First-principles data

Si(001)/Si₄O₅N₂ system, Si dangling bond (backed by three Si, a model of the Pb1 centre) near the interface, 1.0 Å into the Si from interface 2, total charge -1, reaction: Si-H + H in a bond of the channel → bare Si + H2; HSE06 + transition-state theory with a kT/h prefactor (remark: one path at one site in one model; the bonds that change differ from those named; this method missed its lab check); log10 of the zero-point-corrected forward rate per second (at 125 °C) -3.4; log10 of the zero-point-corrected forward rate per second (at 400 °C) 3.5; log10 of the zero-point-corrected reverse rate per second (at 125 °C) 7.4; log10 of the zero-point-corrected reverse rate per second (at 400 °C) 9.9
Si DB with three C nearest neighbours near the interface of SiO₂/4H-SiC, polar faces, 0.8 Å into the 4H-SiC from interface 1, the Si face, (0001), of 4H-SiC against SiO2, total charge 0, reaction: Si-H + HF → Si-F + H2; r2SCAN+rVV10 + transition-state theory with a kT/h prefactor (remark: one path at one site in one model; not checked against measurements); log10 of the zero-point-corrected forward rate per second (at 125 °C) -2.1; log10 of the zero-point-corrected forward rate per second (at 400 °C) 4.3; log10 of the zero-point-corrected reverse rate per second (at 125 °C) -12.3; log10 of the zero-point-corrected reverse rate per second (at 400 °C) -1.8
three-coordinated Si defect (2 × Si, 1 × O neighbors) near the interface of Si(001) with a SiO₂/HfO₂ stack, SiO₂ next to the Si, 0.6 Å into the Si from interface 1, the upper (001) face of Si against SiO2, total charge +1, reaction: Si-H + H in a bond of the channel → bare Si + H2; r2SCAN + transition-state theory with a kT/h prefactor (remark: one path at one site in one model; the reactants have a lower arrangement; the same calculation in HSE06 missed its lab check); log10 of the zero-point-corrected forward rate per second (at 125 °C) 2.9; log10 of the zero-point-corrected forward rate per second (at 400 °C) 7.2
terminal O with a dangling bond, attached to one Si, near the interface of SiO₂ on Si(001) in model 2, 3.4 Å into the amorphous SiO2 from interface 2, total charge 0, reaction: O-H + H′2 → O-H′ + HH′; r2SCAN + transition-state theory with a kT/h prefactor (remark: one path at one site in one model; the same calculation in HSE06 missed its lab check); log10 of the zero-point-corrected forward rate per second (at 125 °C) -18.3; log10 of the zero-point-corrected forward rate per second (at 400 °C) -5.3; log10 of the zero-point-corrected reverse rate per second (at 125 °C) -18.6; log10 of the zero-point-corrected reverse rate per second (at 400 °C) -5.5
O dangling bond (backed by one Si) near the interface of SiO2 on Si0.75Ge0.25(001) strained to Si, 5.3 Å into the amorphous SiO2 from interface 1, total charge 0, reaction: O-H + H′2 → O-H′ + HH′; HISS + transition-state theory with a kT/h prefactor (remark: one path at one site in one model; the reactants have a lower arrangement; the same calculation in HSE06 missed its lab check); log10 of the zero-point-corrected forward rate per second (at 125 °C) -24.5; log10 of the zero-point-corrected forward rate per second (at 400 °C) -9.0
oxygen vacancy near the a-SiO₂/a-InGaZnO₄ interface (model 2), 5.4 Å into the amorphous SiO2 from interface 1, total charge 0, reaction: Si-Si + HF → Si-F + H-Si; HSE06 + transition-state theory with a kT/h prefactor (remark: one path at one site in one model; not checked against measurements); log10 of the zero-point-corrected forward rate per second (at 125 °C) -12.0; log10 of the zero-point-corrected forward rate per second (at 400 °C) -1.6; log10 of the zero-point-corrected reverse rate per second (at 125 °C) -21.4; log10 of the zero-point-corrected reverse rate per second (at 400 °C) -7.1
a-Al₂O₃/a-InGaZn₄O₇ interface with a nearby oxygen vacancy, 1.3 Å into the amorphous Al2O3 from interface 2, total charge +2, reaction: H in the O vacancy + H on a nearby anion → the vacancy + H2; r2SCAN + transition-state theory with a kT/h prefactor (remark: one path at one site in one model; may include a change elsewhere in the stack; the reactants have a lower arrangement; not checked against measurements); log10 of the zero-point-corrected forward rate per second (at 125 °C) 10.0; log10 of the zero-point-corrected forward rate per second (at 400 °C) 11.4
Si dangling bond (back-bonded to two Ge and one O) near the HfO₂/SiO₂/Si₀.₇₅Ge₀.₂₅(001) interface with Si₀.₇₅Ge₀.₂₅ strained to Si, 0.4 Å into the Si0.75Ge0.25 from interface 4, the lower (001) face of Si0.75Ge0.25 against SiO2, total charge 0, reaction: Si-H → bare Si + H on a nearby anion; RPBE + transition-state theory with a kT/h prefactor (remark: one path at one site in one model; no saddle lies above both ends; the same calculation in HSE06 missed its lab check); log10 of the zero-point-corrected forward rate per second (at 125 °C) -15.7; log10 of the zero-point-corrected forward rate per second (at 400 °C) -3.8
a-Al₂O₃/a-InGaZnO₄ interface with a nearby oxygen vacancy, 5.1 Å into the amorphous Al2O3 from interface 2, total charge +1, reaction: H in the O vacancy → the vacancy + H on a nearby anion; HSE06 + transition-state theory with a kT/h prefactor (remark: one path at one site in one model; not checked against measurements); log10 of the zero-point-corrected forward rate per second (at 125 °C) -10.5; log10 of the zero-point-corrected forward rate per second (at 400 °C) -0.7; log10 of the zero-point-corrected reverse rate per second (at 125 °C) 9.4; log10 of the zero-point-corrected reverse rate per second (at 400 °C) 11.1
As DB with one Al, one Ga and one In back bond near the Al₂O₃/As-terminated In₀.₅Ga₀.₅As(001) interface, 1.1 Å into the In0.5Ga0.5As from interface 1, the upper As-terminated (001) face of In0.5Ga0.5As against Al2O3, total charge 0, reaction: among the atoms of As• + H2O, a step that breaks O-H and forms As-H; HSE06 + transition-state theory with a kT/h prefactor (remark: one path at one site in one model; a more direct path may be much lower; may include a change elsewhere in the stack; not checked against measurements); log10 of the zero-point-corrected forward rate per second (at 125 °C) 9.1; log10 of the zero-point-corrected forward rate per second (at 400 °C) 10.9
Si dangling bond back-bonded to three Si atoms near the Si₂N₂O/Si(001) interface, 1.0 Å into the Si from interface 2, total charge 0, reaction: Si-H → bare Si + H in a nearby bond; HSE06 + transition-state theory with a kT/h prefactor (remark: one path at one site in one model; this method missed its lab check); log10 of the zero-point-corrected forward rate per second (at 125 °C) -17.0; log10 of the zero-point-corrected forward rate per second (at 400 °C) -4.5; log10 of the zero-point-corrected reverse rate per second (at 125 °C) 6.5; log10 of the zero-point-corrected reverse rate per second (at 400 °C) 9.4
threefold-coordinated Si atom with one dangling bond and three N neighbours, near the interface between Si₃N₄ and the polar faces of GaN, 5.1 Å into the amorphous Si3N4 from interface 2, the N face, (000-1), of GaN against Si3N4, total charge 0, reaction: Si-H + HF → Si-F + H2; RPBE + transition-state theory with a kT/h prefactor (remark: one path at one site in one model; not checked against measurements); log10 of the zero-point-corrected forward rate per second (at 125 °C) -5.5; log10 of the zero-point-corrected forward rate per second (at 400 °C) 2.3; log10 of the zero-point-corrected reverse rate per second (at 125 °C) 6.9; log10 of the zero-point-corrected reverse rate per second (at 400 °C) 9.6